Q: What does r2SCAN+rVV10 give for the reaction Si-H* + MoCp2H2 → Si-MoH2(C5H5)* + CpH (MoCp2H2 = bis(cyclopentadienyl)dihydridomolybdenum) on Si(100)-(2×1) with H-Si-Si-H surface dimers (one H per dimer atom) (surface cell area 1.18 nm²)?
A: The length of the Mo-Si bond created by the reaction, measured in the product is 2.35 angstrom.